Simulation summary

With GGA-PBEsol, we obtain for the band of the symmetric Hf-O stretch of OH bonded to two Hf (mixed with the Hf-O stretch of OH bonded to Hf; one mode per cell) at the reacting site before the step O-H* + MoO2Cl2 → O-MoO2Cl* + HCl on amorphous HfO2 with 6.7 OH/nm² (1.2 nm² surface cell) (remark: such values missed their lab check in r2SCAN+rVV10; one small patch, and a learned potential made the glass; less sure, as it couples to atoms that were held) a wave number (harmonic) of 512 cm^-1.